According to r2SCAN meta-GGA, CoNi12Ga2Sb (space group P4/mmm) has a bulk elastic modulus of 202 GPa.
According to HSE06 hybrid DFT, orthorhombic Bi₂SiO₅ (space group Cmc2₁, no. 36) has a magnetic moment per atom of 0.00 μB/atom.